HSE predicts that a neutral Ga antisite on the Te site (site 6 of 6) in a sheet of InGa2Te3 (supercell size: 36 atoms, reference: pure elements) (remark: doubtful: it includes the strain energy of another functional's geometry) has a defect formation enthalpy ΔH_f of 2.93 eV. HSE predicts that a neutral missing Sc atom (3-fold site) in Sc3C2Sb [P63/mmc] (supercell size: 36 atoms, reference: pure elements) (remark: doubtful: it includes the strain energy of another functional's geometry) has a defect formation enthalpy ΔH_f of 6.84 eV. vdW-DF gives neutral H at an interstitial site in TaPtTe5 [Cmcm] (supercell size: 42 atoms, reference: pure elements) (remark: doubtful: it includes the strain energy of another functional's geometry) a defect formation enthalpy ΔH_f of 1.05 eV. HSE gives a neutral missing Pd atom in Ca2Pd3Ga [R-3m] (supercell size: 24 atoms, reference: pure elements) (remark: doubtful: it includes the strain energy of another functional's geometry) a defect formation enthalpy ΔH_f of 2.26 eV. HSE gives neutral C at an interstitial site in ordered Ta0.5Nb0.5W3 [Cmmm] (supercell size: 32 atoms, reference: pure elements) (remark: doubtful: it includes the strain energy of another functional's geometry) a defect formation enthalpy ΔH_f of 0.90 eV. r²SCAN gives a neutral missing Pb atom (site 2 of 2) in Pb2HfTiO6 [Cm] (supercell size: 30 atoms, reference: pure elements) a defect formation enthalpy ΔH_f of 5.14 eV. r²SCAN gives a neutral P antisite on the N site in Ga2Al2NP3 [R3m] (supercell size: 32 atoms, reference: pure elements) a defect formation enthalpy ΔH_f of -0.42 eV. HSE predicts that neutral interstitial Ta in Ta2W2Mo3P7 [P3m1] (supercell size: 56 atoms, reference: pure elements) (remark: doubtful: it includes the strain energy of another functional's geometry) has a defect formation enthalpy ΔH_f of 6.94 eV. r²SCAN predicts that a neutral missing Se atom (site 3 of 3) in Ba2ZnSe3 [Pnma] (supercell size: 48 atoms, reference: pure elements) has a defect formation enthalpy ΔH_f of 3.89 eV. r2SCAN+D3(BJ) gives a neutral Ge antisite on the Si site (site 1 of 6) in SnSi3C2Ge2 [P3m1] (supercell size: 48 atoms, reference: pure elements) a defect formation enthalpy ΔH_f of 0.53 eV. r²SCAN gives a neutral missing Ga atom (6-fold site) in Pt6Ga8Si [R-3] (supercell size: 30 atoms, reference: pure elements) (remark: doubtful) a defect formation enthalpy ΔH_f of 0.66 eV. GGA-PBEsol gives neutral H at an interstitial site in KScSe2 [R-3m] (supercell size: 28 atoms, reference: pure elements) a defect formation enthalpy ΔH_f of 1.49 eV.